DFT results

formula; symmetry; case; theory; remark; result
Nb2Tl5S4Br9; Immm; Br-site I (site 1 of 3), doped with 11.1% iodine; DD-RSH-CAM+SOC; doubtful: the k-mesh, or the interpolation on it, may be too coarse; "computed largest spacing between adjacent energy levels near the Fermi level 3.298 eV; computed E_gap (HOMO-LUMO) 3.298 eV"
Zr4NiGe; I422; neutral Ge-site vacancy, calculated in a cell of 24 atoms; DFT (LDA); -; N(E) within ~0.4 eV of E_F 1.215 states/eV per atom
Sr2ZnNSb; P21/m; Zn-site Al, 1 out of 8; DFT (LDA); doubtful: it includes the strain energy of another functional's geometry; ΔE_sub -0.07 eV
PdTl2Cl6; Fm-3m; -; DFT-r2SCAN; -; average volume per atom 26.3 Å³ per atom